Calculated properties

bare wurtzite ZnO(10-10), C atom (in CH3O; bonded to 3 H and O) of the adsorbed product of the step MeOH → OMe* + H* (MeOH dissociates at a bond to H), coverage 0.75 per nm² | PBEsol ΔSCF on r2SCAN+rVV10 geometries (remark: not checked against measurements; the product may have lower forms) | C 1s core-level shift (CLS) with respect to carbon bonded to 3 H and one O in the free methanol molecule -1.69 eV
HfZrO4 [Pc], Al on Hf's site next to Ti on Hf's site, polar orthorhombic phase, Hf and Zr in alternate (001) planes, charge -2, spin 1/2, about C1 symmetry, nucleus: Al with 6 O at 1.89 to 2.10 Å, part of the defect, 3.61 Å from the atom with the most spin | PBEsol on HSE06 geometries (remark: the isotropic part lacks core polarization) | ²⁷Al isotropic hyperfine coupling constant 1.00 MHz | b(²⁷Al) = (A∥ − A_iso)/2 0.45 MHz
Si(100)-(2×1), with one H on each dimer atom, etch step (*Si)2(*SiH)SiH + F2(g) → (*Si)(*SiH)SiHF + *SiF (F2 breaking the Si-Si back bond; doped with P; P in place of a subsurface Si, two bonds from the site), 1.18 nm² cell | HSE06-D3(BJ)//r2SCAN+rVV10 (remark: not checked against measurements; a state is metallic, and so sensitive to the k-mesh; its electronic state is in doubt) | reaction energy from separated reactants to product at the most favorable site found -6.67 eV
clean β-Ga₂O₃(010) surface, C atom (in C6H18HfN3; bonded to 3 H and N; 2.4 Å above the adsorbate-free surface's top heavy atom) of the adsorbed product of the step Hf(NMe2)4 → Hf(NMe2)3* + NMe2*, adsorbed at an areal density of 0.73/nm² | r2SCAN on r2SCAN+rVV10 geometries (remark: the surface is metastable, as it has a lower form; the product may have lower forms) | net Bader charge of the carbon atom in the ground state 0.25 e | C Bader charge (core-hole state, incl. hole charge) -0.82 e | change in adsorbate Bader electron population from the ground state to the core-hole state (overestimates electron transfer) 0.18
the reaction H2* → 2 H* on Al-terminated Al3Ta(110) precovered with 10.0 C per nm², 1.4 nm² cell | harmonic transition-state theory on RPBE//rev-vdW-DF2 (remark: the surface itself rearranges; the layer rearranges into a lower form than its reference; counts from the reactant's rearranged layer; may include a further rebuilding of the surface; the products may have a lower form, or attract; a lower path may have been missed) | log10 of the reverse rate constant in s⁻¹ at 300 °C, per site at unit coverages 4.6
a-In-Ga-O (cation ratio In:Ga = 3:1), Ga atom (bonded to 4 O; 3.45 Å from the defect) at an O vacancy (charge 0; the missing O was bonded to 2 In and 2 Ga; nearest metals Ga at 1.7 Å, In at 2.3 Å, Ga at 2.4 Å, In at 2.5 Å and Ga at 3.5 Å) | HSE06 on r2SCAN geometries (remark: such values missed their lab check; a learned potential made the glass; the structure isn't a minimum in HSE06; it may ionize in a larger cell) | gallium-71 quadrupolar coupling C_Q 13.8 MHz
amorphous form of AlF₃, reaction Al(TMEDA)* + 3 F* → Al vacancy + AlF3(TMEDA)(g) (TMEDA = tetramethylethylenediamine) at a top Al atom (originally bonded to 5 F), surface area of 1.39 nm² per cell | RPBE//r2SCAN+rVV10 (remark: not checked against measurements; a state may be metastable; one site of one small amorphous model) | desorption energy of the volatile etch product 1.59 eV
shorted parallel-plate capacitor made of (0001)-oriented WZ Al₀.₆₇Sc₀.₃₃N and (111)-oriented, titanium-terminated TiN electrodes, 8 cation planes thick, ordered alloy with zigzag chains of the rarer cation, rock-salt TiN strained to fit the film, single domain, with Si in place of all the outermost cations at its top interface, polarized toward the top interface | r2SCAN+rVV10 (remark: not checked against measurements; the electrode is strained by up to 5.6%) | out-of-plane polarisation at the film centre normalised to the bulk value 107 %
fluorinated m-HfO₂(1̄11) at a coverage of 18.3 F atoms nm⁻², C atom (bonded to 3 H and N; one of 8 alike) of intact adsorbed Zr(NMe2)4, adsorbed at an areal density of 0.76/nm² | r2SCAN+rVV10 (remark: the surface is metastable, as it has a lower form; a bond of the surface opens) | minimum C–H bond length 1.09 Å | longest C-H bond distance 1.10 Å | C–N bond length 1.46 Å | height h above the top non-H atom of the adsorbate-free slab 4.5 Å
short-circuited metal-insulator-metal stack (metal: Ag(111), insulator: wurtzite ZnO(0001)), 8-cation-plane slab, fcc Ag epitaxially strained to the slab, atomically abrupt contacts, no domain walls | PBEsol with a finer k-mesh on r2SCAN+rVV10 geometries (remark: the same calculation in HSE06 missed its lab check; sensitive to the k-mesh; a band edge is near the Fermi level in r2SCAN+rVV10, so carriers may spill into the film) | n-type Schottky barrier with polarisation pointing away from the interface -0.13 eV | electron Schottky barrier height with polarization pointing toward the interface -0.39 eV | p-type Schottky barrier with polarisation pointing away from the interface 0.84 eV | p-type SBH (polarization into the interface) 1.10 eV
sixfold-coordinated site on GaF₃(011̄2), reaction Ga* + 3 F* + 3 H(Me2amd)(g) → Ga vacancy + Ga(Me2amd)3(g) + 3 HF(g) (Me2amd = N,N'-dimethylacetamidinate) at a top Ga atom (originally bonded to 6 F), surface area of 2.01 nm² per cell | r2SCAN+rVV10 (remark: this method missed its lab check on which materials etch) | ΔE_rxn per atom removed (overall reaction) 4.74 eV
one bromine atom on suspended defect-free monolayer 1H-WS₂ | r2SCAN+rVV10 (remark: barely checked against measurements) | binding energy at the most stable site (relative to the free atom, positive if bound) 0.68 eV | deepest-site energy referenced to half the gas-phase Br₂ energy, negative if favorable 0.47 eV